Calculated properties

[GGA-PBEsol] SnGaTi4 [P-6m2, hexagonal], ε_biax = -0.5% in the (0001) plane: density of states within about 0.2 eV of the Fermi level = 1.004 states/eV per atom, energy relative to the unstrained cell = 1.189 meV/atom, mean in-plane stress, positive in tension = -1.563 GPa
[MACE-MPA-0 (machine-learned potential)] Ce2SeH4 [R-3m, rhombohedral]: volume = 14.1 Å³/atom